rev-vdW-DF2 run on Ba2CuO3 (space group Immm) finished: formation energy from the elements = -2.2 eV atom⁻¹
r2SCAN run on Li2BeSiS4 (space group #82) finished: formation energy from the elements = -1.2 eV atom⁻¹
r²SCAN+rVV10 run on Cu2CdSnSeS3 (space group Cm) finished: formation energy from the elements = -0.5 eV atom⁻¹
r2SCAN run on YBiSe3 (space group R3m) finished: formation energy from the elements = -1.3 eV atom⁻¹
r2SCAN run on Ta2NiB2 (space group #71) finished: formation energy from the elements = -0.7 eV atom⁻¹
r2SCAN run on MnCo3Ge2 (space group Pmma) finished: formation energy from the elements = 0.0 eV atom⁻¹
optB86b-vdW run on 4H-SnS2 (space group #186) finished: formation energy from the elements = -0.4 eV atom⁻¹ [measured: SnS2 (hexagonal, P-3m1): formation enthalpy = -153.6 kJ/mol (298.15 K)]
r2SCAN run on AgZnGaTe3 (space group #20) finished: formation energy from the elements = -0.4 eV atom⁻¹
r2SCAN run on ScZr2N3 (space group #164) finished: formation energy from the elements = -2.0 eV atom⁻¹
r2SCAN run on Ga4V2O9 (space group P-3c1) finished: formation energy from the elements = -2.2 eV atom⁻¹
r2SCAN run on TiPdGe (space group #189) finished: formation energy from the elements = -0.7 eV atom⁻¹
r²SCAN+rVV10 run on CdIn2SnAs4 (space group #121) finished: formation energy from the elements = -0.3 eV atom⁻¹
r²SCAN+rVV10 run on NiAs-type ScTe finished: formation energy from the elements = -1.4 eV atom⁻¹
HSE06 run on AgMg2GaTe4 (space group #82) finished: formation energy from the elements = -0.7 eV atom⁻¹
r2SCAN run on PbCu2FeTe4 (space group I-42m) finished: formation energy from the elements = -0.1 eV atom⁻¹
HSE06 run on BaGe7N10 (space group #7) finished: formation energy from the elements = -0.2 eV atom⁻¹
r²SCAN+rVV10 run on AcHgTl (space group P63/mmc) finished: formation energy from the elements = -0.5 eV atom⁻¹
optB86b-vdW run on ZrMo2O8 (space group #12) finished: formation energy from the elements = -2.5 eV atom⁻¹
HSE06 run on Sr2Ga2O5 (space group Pbca) finished: formation energy from the elements = -2.4 eV atom⁻¹
r²SCAN+U run on BaGdFe4O7 (space group #4) finished: formation energy from the elements = -2.2 eV atom⁻¹
HSE06 run on Ca2Sn (space group #62) finished: formation energy from the elements = -0.7 eV atom⁻¹
r2SCAN run on Mo4N3 (space group #44) finished: formation energy from the elements = -0.5 eV atom⁻¹
rev-vdW-DF2 run on Nb5Te2 (space group I4/mmm) finished: formation energy from the elements = -0.2 eV atom⁻¹
r²SCAN+rVV10 run on NaCdBi (space group #62) finished: formation energy from the elements = -0.3 eV atom⁻¹